First-principles data

Y2CaK2Se5 (space group P2/m, #10) was studied in r2SCAN+rVV10, where its ΔEf equals -2.1 eV/atom.

HgSO4 (space group Cmcm, #63) was studied in r2SCANh, where its ΔEf equals -1.1 eV/atom. Experiment gives HgSO4 (orthorhombic, Pmn21) a formation enthalpy of -704.2 kJ/mol (298 K).

Within DFT-r2SCAN, In2NiTi (space group Cmcm, #63) is found to have a ΔEf of -0.1 eV/atom.

(PCl4)(SO3Cl) (space group R3) was studied in r2SCAN+D4, where its ΔEf equals -1.0 eV/atom.

Within r2SCAN+rVV10, YCa3Sb3 (space group Cc, #9) is found to have a ΔEf of -1.3 eV/atom.

Within r2SCAN+rVV10, Cr3TeBr6Cl (space group P3m1, #156) is found to have a ΔEf of -1.0 eV/atom.

TaV2Si (space group Cm) was studied in DFT-r2SCAN, where its ΔEf equals -0.4 eV/atom.

ReMoBa2O6 (space group Fm-3m, #225) was studied in r2SCAN+U, where its ΔEf equals -2.5 eV/atom.

Within DFT-r2SCAN, MnSnO4 (space group I41md) is found to have a ΔEf of -1.9 eV/atom.

Within DFT-r2SCAN, InAg2Sm (space group Fm-3m, #225) is found to have a ΔEf of -0.4 eV/atom.

Within DFT-r2SCAN, MoBi2O6 (space group Fmm2, #42) is found to have a ΔEf of -1.7 eV/atom.

Within DFT-r2SCAN, ScY2Si2 (space group P4/mbm, #127) is found to have a ΔEf of -0.8 eV/atom.

Within r2SCAN+rVV10, MnP-type MoAs (space group Pnma, #62) is found to have a ΔEf of -0.3 eV/atom.

ZnBaBr4 (space group I-42m, #121) was studied in r2SCAN+rVV10, where its ΔEf equals -1.8 eV/atom.

SmPd6In (space group I4/mmm) was studied in DFT-PBEsol, where its ΔEf equals -0.6 eV/atom.

Within DFT-r2SCAN, IrEuSi (space group I41md, #109) is found to have a ΔEf of -0.8 eV/atom.

FeYI (space group P63/mmc, #194) was studied in r2SCAN+rVV10, where its ΔEf equals -0.7 eV/atom.

SOBr2 (space group Pca21, #29) was studied in r2SCAN+D4, where its ΔEf equals -0.4 eV/atom.

Within r2SCANh, Ba2BiTaO6 (space group R-3) is found to have a ΔEf of -2.8 eV/atom.

AuLi2F6 (space group P42/mnm, #136) was studied in DFT-r2SCAN, where its ΔEf equals -2.0 eV/atom.

Within DFT-r2SCAN, NiCs3O3 (space group C2/m, #12) is found to have a ΔEf of -1.3 eV/atom.

Ga2MgTe4 (space group Pmn21, #31) was studied in r2SCAN+rVV10, where its ΔEf equals -0.6 eV/atom.

Rb2NaOsO6 (space group Fmm2) was studied in r2SCANh, where its ΔEf equals -1.4 eV/atom.

Ga4Mn2Mg (space group P4/mbm, #127) was studied in DFT-r2SCAN, where its ΔEf equals -0.1 eV/atom.

Within DFT-HSE06, BiSrLi (space group Pnma, #62) is found to have a ΔEf of -1.0 eV/atom.

Within DFT-PBE, SiO2 (space group P-62c, #190) is found to have a ΔEf of -2.8 eV/atom. In experiments on SiO2 (low-quartz, P3121), the formation enthalpy is -910.6 kJ/mol (298 K).

Within DFT-r2SCAN, BiHgRb (space group P4/nmm, #129) is found to have a ΔEf of -0.3 eV/atom.

Within DFT-PBE, Si2O3I2 (space group Cm, #8) is found to have a ΔEf of -1.9 eV/atom.

Within DFT-r2SCAN, AuPbF8 (space group P1, #1) (no spin) is found to have a ΔEf of -1.5 eV/atom.

Within DFT-r2SCAN, YRhGe2 (space group Pnma) is found to have a ΔEf of -0.8 eV/atom.

V2Tl2Cl5F (space group P4/mmm, #123) was studied in r2SCAN+U, where its ΔEf equals -1.6 eV/atom.

Pb3Pd6Li5 (space group Cm, #8) was studied in DFT-r2SCAN, where its ΔEf equals -0.4 eV/atom.